formula	space group	functional	mean electronic dielectric constant ε$_{∞}$	direction-averaged n(0)
LiC$_{2}$N$_{3}$	No. 63	SOGGA	3.067	1.751